transition-state theory on rev-vdW-DF2//r²SCAN+rVV10 gives the reaction O-H* + GaMe3 → O-GaMe2* + CH4 (first ligand exchange) on hydroxylated alpha-Al2O3 (0001) surface with 15.3 bridging OH groups per square nanometre (in-plane supercell area 1.37 nm²) (remark: r2SCAN+rVV10 missed its lab check on barriers) a log10 of the rate constant in s⁻¹ from the adsorbed state at 100 °C of 0.0, a log10 of the rate constant in s⁻¹ from the adsorbed state at 200 °C of 2.7, a log10 of the rate constant in s⁻¹ from the adsorbed state at 300 °C of 4.5 and a log10 of the rate constant in s⁻¹ from the adsorbed state at 400 °C of 5.7.